| Crystal | Symmetry | Case | Functional | Result |
|---|---|---|---|---|
| Ba7CaPb16 | Pm | - | r2SCAN | enthalpy of mixing ΔH_mix from the Pnma end members BaPb2 and CaPb2 1.181 meV/atom |
| Ta4Al2CN | P-3m1 | (11-20) face, 4.5 Å film | PBEsol | density of states N(E) averaged over approximately EF ± 0.2 eV 0.500 states/eV per atom |